| crystal | space group | functional | remark | result |
|---|---|---|---|---|
| CsNaHgSe₂ | I4̄m2 | DFT-PBEsol | - | second-order elastic constant C13 12.83 GPa; second-order elastic constant C33 28.70 GPa; second-order elastic constant C44 9.67 GPa; isotropic Poisson ratio (VRH) 0.264; polycrystalline longitudinal elastic wave velocity v_l 2.555 km s⁻¹; v_t (polycrystal) 1.448 km s⁻¹ |
| ZrPtSe₃Te | P3m1 | LDA+SOC | doubtful: it includes the strain energy of another functional's geometry | formation enthalpy -0.83 eV per atom |
| Sr₄Mg₂Sb₃As | Cm | DFT-r2SCAN | - | static relative permittivity 14.3 |
| B4 MgSe | - | DFT-r2SCAN | - | VRH shear modulus G 17.61 GPa; polycrystalline Young's modulus (Hill) 47.33 GPa; relative energy vs. the sphalerite-type polymorph -5.18 meV atom⁻¹; isotropic Poisson ratio (VRH) 0.344; polycrystalline longitudinal elastic wave velocity v_l 4.752 km s⁻¹ |